HSE06 on r2SCAN+rVV10 geometries predicts that an unsupported (001) nanosheet comprising 6 cationic layers of m-ZrO2 (P21/c) (with 2 NH3 taken up on each face per 27 Å² cell) (remark: this method missed its lab check; sensitive to the arrangement of H; the k-mesh can miss a band edge) has an ionisation potential from the bulk valence band maximum averaged over the two faces of 5.33 eV. r2SCAN+rVV10 predicts that a free-standing (101) film of 6 cation layers cut from tetragonal (P42/nmc) HfO2 (indexed on a 3.6 × 3.6 × 5.2 Å cell, bare, doped with 1 Mg for Hf and 1 O vacancy per 45 Å² cell, dopants in the middle layers) (remark: not checked against measurements; includes the doped film's leaving its phase; the k-mesh can miss a band edge) has an E_vac − E_VBM at the surface with the higher E_vac of 6.61 eV, a surface ionization potential on the side where the vacuum level lies lower of 6.47 eV, a higher-vacuum-level-side electron affinity of 2.36 eV, an electron affinity Eea of the termination with the lower vacuum energy of 2.22 eV and a theoretical band gap (counting any surface states) of 4.25 eV. HSE06 on r2SCAN+rVV10 geometries predicts that a polar o-phase (Pca21) Hf0.5Zr0.5O2 (111) film with 3 layers of metal ions and vacuum on both sides (polar axis c, Hf and Zr in alternate planes, with 4 H2O taken up on each face per 45 Å² cell) (remark: not checked against measurements; some molecules are loosely bound and turn easily; sensitive to the arrangement of H; the k-mesh can miss a band edge) has an ionization energy I at the face with positive polarization charge of 5.95 eV, an E_vac − E_VBM at the negative polar surface of 8.43 eV, an electron affinity of the positive polar surface of 0.94 eV, a depth of the conduction band minimum below the vacuum level of the negative polar face of 3.42 eV and a theoretical band gap (counting any surface states) of 5.01 eV. one-shot HSE06 on r2SCAN+rVV10 orbitals and geometries predicts that an unsupported (100) nanosheet comprising 6 cationic layers of m-HfO2 (P21/c) (with 2 × (O replaced by NH) on each face per 27 Å² cell) (remark: this method missed its lab check; sensitive to the arrangement of H; the k-mesh can miss a band edge) has an ionisation potential from the bulk valence band maximum averaged over the two faces of 6.90 eV.